## Co3Si4 (space group C2/m, monoclinic)
r²SCAN results
average partial charge on cobalt by Bader partitioning: -0.56 e
average partial charge on silicon by Bader partitioning: 0.42 e